rev-vdW-DF2 run on monoclinic niobium(IV) telluride (C2/m) finished: calculated density = 7.35 g/cc, decomposition energy (negative if stable) = -53 meV atom⁻¹, electronic density of states at the Fermi level N(E_F) = 0.40 per eV per atom [experimental value: density = 7.37 g/cm³ (monoclinic, distorted octahedral)]
DFT-r2SCAN run on cubic ruthenium diselenide finished: calculated density = 8.08 g/cc, decomposition energy (negative if stable) = -186 meV atom⁻¹, E_coh per atom = 4.31 eV atom⁻¹ [experimental value: density = 8.25 g/cm³ (pyrite), cohesive energy = 4.59 eV per atom (heats of formation)]
DFT-r2SCAN run on R-manganese(IV) oxide finished: calculated density = 4.87 g/cc, decomposition energy (negative if stable) = 10 meV atom⁻¹, E_coh per atom = 4.97 eV atom⁻¹ [experimental value: density = 4.83 g/cm³ (ramsdellite, measured specific gravity); MnO2 (phase not stated): cohesive energy = 4.5 eV per atom]
DFT-r2SCAN run on DyPd15Sn4 (P4/mmm) finished: calculated density = 11.41 g/cc, decomposition energy (negative if stable) = 2 meV atom⁻¹, electronic density of states at the Fermi level N(E_F) = 0.14 per eV per atom
r2SCAN+rVV10 run on CoNb4S8 (P63/mmc) finished: calculated density = 5.01 g/cc, decomposition energy (negative if stable) = -7 meV atom⁻¹, E_coh per atom = 5.60 eV atom⁻¹, electronic density of states at the Fermi level N(E_F) = 0.33 per eV per atom
DFT-r2SCAN run on LiCuO (I4/mmm) finished: calculated density = 4.25 g/cc, decomposition energy (negative if stable) = -8 meV atom⁻¹, E_coh per atom = 4.06 eV atom⁻¹
r2SCAN+rVV10 run on ordered Rb0.5K0.5S (P-62m) finished: calculated density = 2.46 g/cc, decomposition energy (negative if stable) = -3 meV atom⁻¹, E_coh per atom = 3.09 eV atom⁻¹
DFT-r2SCAN run on La3Zn2Ge2 (Immm), no spin finished: calculated density = 6.45 g/cc, E_coh per atom = 3.97 eV atom⁻¹, electronic density of states at the Fermi level N(E_F) = 0.502 per eV per atom
DFT-r2SCAN run on aluminium oxide (R-3) finished: calculated density = 3.86 g/cc, decomposition energy (negative if stable) = 86 meV atom⁻¹, E_coh per atom = 6.36 eV atom⁻¹ [experimental value: Al2O3 (alumina): density = 3.9 g/cm³; Al2O3 (phase not stated): cohesive energy = 3076 kJ/mol (298 K, enthalpy of atomisation at 298.15 K)]
DFT-r2SCAN run on Cs2LiO4V (Cmc21) finished: calculated density = 4.25 g/cc, decomposition energy (negative if stable) = -28 meV atom⁻¹, E_coh per atom = 4.82 eV atom⁻¹
DFT-r2SCAN run on OsPr (Pnma) finished: calculated density = 10.61 g/cc, decomposition energy (negative if stable) = 33 meV atom⁻¹, electronic density of states at the Fermi level N(E_F) = 0.61 per eV per atom
DFT-r2SCAN run on Pd3Te8 (R-3m) finished: calculated density = 7.78 g/cc, decomposition energy (negative if stable) = 48 meV atom⁻¹, E_coh per atom = 2.99 eV atom⁻¹, electronic density of states at the Fermi level N(E_F) = 0.52 per eV per atom